{"formula": "triclinic W4V8SnHf7O48", "sg": "P1", "xc": "r²SCAN", "density [g/cm³]": 4.63, "energy above competing phases [meV/atom]": 11, "cohesive energy [eV/atom]": 6.56}
{"formula": "orthorhombic IrGaO4", "sg": "Cmmm", "xc": "r²SCAN", "bulk modulus [GPa]": 236}
{"formula": "rhombohedral Zr6ON", "sg": "R32", "xc": "r²SCAN", "magnetic moment [μB/atom]": 0.00}
{"formula": "tetragonal AlInSb2", "sg": "I-42d", "xc": "r2SCAN+rVV10", "formation energy [eV/atom]": -0.22}
{"formula": "triclinic VNb11B23H (11-4)", "sg": "P1", "xc": "r²SCAN", "surface energy [J/m2]": 2.00}
{"formula": "NiHfO3", "sg": "R3c", "case": "ion: O, by: vacancy, directions: 3", "xc": "HSE06 (on a learned potential's structures, which DFT didn't relax again where its forces were small, with any size correction from that potential's own relaxations, and in HSE06's lattice)", "remark": "here with no correction for the supercell's size", "migration barrier for O by vacancies in all three directions, by HSE06 [eV]": 0.96}
{"formula": "tetragonal Ta2InBa4TlO12 (001)", "sg": "I4_1/a", "xc": "r²SCAN", "ionization potential [eV]": 4.51}
{"formula": "wolframite-type manganese molybdate", "sg": "P2/c", "xc": "r2SCAN+U", "overpotential of oxygen evolution [V]": 0.94, "free energy of the step from OH to O [eV]": 2.17, "free energy of adsorbed OH [eV]": 1.21, "distance from 1.6 eV of the free energy of the step from OH to O [eV]": 0.57}
{"formula": "La2GeS", "sg": "R-3m", "xc": "r2SCAN+rVV10", "volume [Å³/atom]": 28.2}
{"formula": "tetragonal Cu2IrRh (001)", "sg": "P4/nmm", "xc": "r²SCAN", "surface energy [J/m2]": 1.80}
{"formula": "rhombohedral Hf2ScN", "sg": "R-3m", "xc": "r²SCAN", "density [g/cm³]": 10.19, "energy above competing phases [meV/atom]": 24, "cohesive energy [eV/atom]": 6.46, "states at Fermi level [per eV per atom]": 0.35}
{"formula": "Ta4GeC3", "sg": "P63/mmc", "case": "(10-12) surface", "xc": "PBEsol", "surface energy [J/m2]": 2.35}